## CoPt2Cu2 (space group R3m)
PBEsol results
transverse speed of sound in a polycrystal: 2.470 km/s
elastic Debye temperature: 350.9 K